Mg on Al's site next to Si on Al's site in θ-Al2O3 [C2/m] (charge +1, spin 1/2, on the Al site with 4 O at a mean 1.77 Å and the Al site with 6 O at a mean 1.93 Å, about C1 symmetry, nucleus: Mg with 6 O at 1.98 to 2.12 Å, part of the defect, 2.12 Å from the atom with the most spin) was studied in PBEsol on HSE06 geometries (remark: HSE06, which gave the structure, may spread the hole too far; the isotropic part lacks core polarization), where its isotropic hyperfine constant a(²⁵Mg) equals 1.25 MHz and its b(²⁵Mg) = (A∥ − a)/2 equals -0.12 MHz.